Calculated properties

Within DFT (r2SCAN), ScBiSbInO<sub>6</sub> (R3) (under 2 GPa) is found to have a min. optical phonon freq. at Γ (imag. as negative) of 77.50 1/cm, an average electronic part of the relative permittivity of 4.865, a static refractive index n(0) averaged over directions of 2.206 and an extraordinary minus ordinary refractive index of -0.096. Within rVV10, Mo<sub>2</sub>TiSe<sub>6</sub> (C2/m) (remark: doubtful) is found to have an electronic density of states near the Fermi level (within about 0.2 eV) of 0.311 states/eV per atom. PbSnSSe (P2/m) (-1.5% uniaxial deformation along [100], cell otherwise fixed) was studied in r2SCAN+rVV10, where its strain energy per atom equals 1.781 meV per atom and its uniaxial stress (tension positive) equals -1.451 GPa. Within DD-r2SCANH, In4AlGaN6 (Pm) (+1% uniaxial strain along [100]) is found to have a computed bandgap of 1.40 eV. Within DFT (r2SCAN), BaRh<sub>2</sub>AsP (I4mm) is found to have an electronic density of states near the Fermi level (within about 0.2 eV) of 0.643 states/eV per atom, a Drude plasma energy ħω_p averaged over directions of 4.071 eV, an intraband plasma energy for polarisation parallel to the basal plane of 4.227 eV, a Drude plasma frequency for light polarized along c of 3.740 eV, a ρ × λ (directional average) of 14.72 10⁻¹⁶ Ω m² and a (ρλ)_ab of 13.42 10⁻¹⁶ Ω m². Within M05-2X, In<sub>2</sub>Ga<sub>2</sub>AlP<sub>5</sub> (Imm2) is found to have a computed bandgap of 4.06 eV. Within PET-OMat-S (machine-learned potential), In<sub>3</sub>Al<sub>4</sub>As<sub>7</sub> (R3m) is found to have a bulk elastic modulus of 58 GPa. In<sub>3</sub>Al<sub>2</sub>P<sub>2</sub>Sb<sub>3</sub> (R3m) (keeping the In<sub>3</sub>Al<sub>2</sub>As<sub>2</sub>Sb<sub>3</sub> lattice) was studied in SOGGA11 (remark: without LO-TO splitting), where its ω<sub>max</sub>(Γ) equals 380 1/cm.